DFT results

[LAK] orthorhombic NbTaRuCo5 (space group Pmm2): volume = 12.8 Å³ per atom